Crystal	Symmetry	Functional	Remark	Largest principal electron effective mass (G₀W₀) [m₀]
TlLaTiO4	No. 129	G₀W₀@r2SCAN	or more	50